* LaRhH<sub>6</sub> (R-3m, no. 166): GGA-PBEsol (remark: without LO-TO splitting) highest phonon wavenumber at q = 0 (without LO–TO splitting) 1947 1/cm
* BeCd<sub>3</sub>S<sub>2</sub>Se<sub>2</sub> (R3m, no. 160): GGA-PBEsol E<sub>f</sub> -0.62 eV atom⁻¹
* BeNaAgSiSe4 (I-4), -2.4% uniaxial strain along [110]: r²SCAN+D3(BJ) ε<sub>∞</sub> (isotropic average) 5.880, directionally averaged long-wavelength refractive index 2.425
* ScAgSe<sub>2</sub> (R3m, no. 160), uniaxially strained by +1.5% along [0001]: GGA-PBEsol (remark: doubtful) static dielectric constant ε<sub>0</sub> 19.9
* Ba<sub>2</sub>Sr<sub>3</sub>LaCa<sub>6</sub> (I4mm, no. 107): optB88-vdW mean density of states in a window of roughly ±0.4 eV centred on E<sub>F</sub> 1.353 states/eV per atom
* tetragonal AgInGeS₄ (I-4): GGA-PBEsol (remark: doubtful) hole conductivity effective mass (directional harmonic mean) 1.017 mₑ
* Ba<sub>2</sub>SH<sub>2</sub> (P-3m1, no. 164), under an applied pressure of 6 GPa: GGA-PBEsol volume 21.8 Å³/atom
* AlSiCN (P3m1, no. 156), (11-20)-plane biaxial strain: +3%: PBEsol+D3(BJ) strain-induced change in total energy 26.89 meV per atom, avg. in-plane stress (+ = tension) 13.40 GPa